DFT results

When La₃Ni₅SiO₁₄ in P3 is calculated with DFT (r2SCAN), the largest local magnetic moment (spin contribution) is 1.700 μB.
When Li2CdCrF7 in Ima2 is calculated with DFT (r2SCAN), the largest local magnetic moment (spin contribution) is 2.860 μB.
When Hf₂VTiO₈ in Pmm2 is calculated with hybrid DFT (HSE06), the largest local magnetic moment (spin contribution) is 0.835 μB.
When Zn₆MnO₈ in Fm3̄m is calculated with PBE+U, the largest local magnetic moment (spin contribution) is 3.209 μB.
When Cs₂SrMn₂F₈ in R3̄m is calculated with PBE+U, the largest local magnetic moment (spin contribution) is 4.620 μB.
We ran PBEsol+U on CrTaO₄ in Cmmm ((001) plane strained biaxially by -3%) and found that its largest local magnetic moment (spin contribution) is 2.698 μB.
We ran DFT (LDA) on lithium niobate-type TiFeO₃ ((0001) plane strained biaxially by +1.5%) and found that its largest local magnetic moment (spin contribution) is 3.755 μB. In the lab, unstrained TiFeO3 (R-3) shows an ordered moment of 4 μB (for Fe, approximate, neutron diffraction).
When PdRuOs₄ in Cmme is calculated with DFT (r2SCAN), the largest local magnetic moment (spin contribution) is 0.952 μB.